DFT results

CoNiSi4 [R-3m]
functional: revPBE
density of states within about 0.2 eV of the Fermi energy: 0.180 states/eV per atom

zinc blende boron phosphide
functional: GW (G0W0@PBE)
calculated bandgap energy: 1.9 eV
measured: band gap 2.1 eV

Al$_{8}$SrBa [Cmmm], ε_[100] = -0.8%, uniaxial
functional: DFT (PBE)
remark: without LO-TO splitting
ω$_{max}$(Γ): 351 1/cm

NaCl-type tin selenide
functional: DFT (PBEsol)
remark: without LO-TO splitting
ω$_{max}$(Γ): 36 1/cm

baddeleyite-type hafnium oxide
functional: r²SCAN+rVV10
directionally averaged hole effective mass (harmonic mean): 2.509 m_0

Rb2KInF6 [Fm-3m]
functional: r2SCAN meta-GGA
electron band mass: 0.56 m_0

WNb [Pm$\bar{3}$m], at a pressure of 12 GPa
functional: r²SCAN+SOC
remark: doubtful: it includes the strain energy of another functional's geometry
ΔH relative to Cmmm: 11.44 meV per atom

thallium hexachlorostannate (Tl$_{2}$SnCl$_{6}$) [Fm$\bar{3}$m]
functional: DFT (PBEsol)
electron band mass: 0.42 m_0

Ga$_{4}$NiFeLa$_{2}$ [Amm2], +3.6% biaxial strain in (001), no Poisson relaxation
functional: PET-OMat-S (machine-learned potential)
E(ε) − E(0): 24.59 meV per atom
average of the two in-plane principal stresses (tension taken as positive): 5.069 GPa

Mg$_{3}$H$_{4}$O$_{5}$ [P$\bar{3}$m1], ε_[1$\bar{1}$00] = +2%, uniaxial
functional: r²SCAN+D3(BJ)
directionally averaged hole effective mass (harmonic mean): 1.333 m_0
E(ε) − E(0): 1.629 meV per atom
uniaxial stress σ (positive in tension): 3.630 GPa

NbHfPb$_{2}$O$_{6}$ [P4/mmm], at a pressure of 9 GPa
functional: revTPSS
N(E$_{F}$): 0.386 states/eV per atom

gold dioxide (AuO$_{2}$) [Cmcm]
functional: PBE+D3(BJ)
cell volume per atom: 14 Å3/atom

W$_{2}$Ta [Fmmm], +2.4% biaxial strain parallel to (001)
functional: MACE-MPA-0 (machine-learned potential)
lowest q = 0 optical phonon frequency ν$_{opt}$ (minus sign if imaginary): 112.8 1/cm

LaLuSc2O6 [I-42m]
functional: r2SCAN meta-GGA
electron band mass: 1.15 m_0

TiWSe$_{2}$Te$_{2}$ [P$\bar{6}$m2], +1.5% biaxial strain parallel to (0001)
functional: PBE+rVV10L
calculated bandgap energy: 0.0 eV

Ru$_{7}$Nb$_{5}$WTi [Amm2]
functional: DFT-LDA
density of states within about 0.4 eV of the Fermi energy: 0.944 states/eV per atom

MoNb$_{3}$Ta$_{2}$C$_{6}$ [P3m1], -1% biaxial strain parallel to (11$\bar{2}$0)
functional: DFT (PBEsol)
density of states within about 0.4 eV of the Fermi energy: 0.367 states/eV per atom
E(ε) − E(0): 4.865 meV per atom
average of the two in-plane principal stresses (tension taken as positive): -7.293 GPa

InB$_{3}$N$_{4}$ [Imm2]
functional: r²SCAN+D3(BJ)
theoretical density: 3.698 g/cm³
mean nearest-neighbour (NN) spacing: 1.519 Å
unit-cell parameter a: 2.677 Å
length of lattice vector b: 13.36 Å
lattice parameter c: 5.104 Å
⟨d⟩ from the In site to its 3 NNs: 1.878 Å

RuCo7 [Amm2], +2% uniaxial strain along [010], other dimensions held
functional: DFT (PBE)
calculated bandgap energy: 0.0 eV

La$_{2}$CH$_{2}$ [I$\bar{4}$m2], at a pressure of 6 GPa
functional: DFT (PBEsol)
cell volume per atom: 21 Å3/atom

HfSSe [P-3m1], P-3m1 order with 38% unlike pairs
functional: PBE+D3(BJ)
calculated bandgap energy: 0.5 eV

Si$_{3}$P$_{4}$ [P6$_{3}$/m]
functional: vdW-DF-cx
remark: doubtful: it includes the strain energy of another functional's geometry
E$_{f}$: 0.1 eV/atom

WHfSe$_{5}$ [I4mm]
functional: DFT-LDA
remark: doubtful: it includes the strain energy of another functional's geometry
E$_{f}$: -0.1 eV/atom

Cd$_{2}$PI [R3m], -1.5% biaxial strain parallel to (0001)
functional: DFT-LDA
lowest q = 0 optical phonon frequency ν$_{opt}$ (minus sign if imaginary): 30.15 1/cm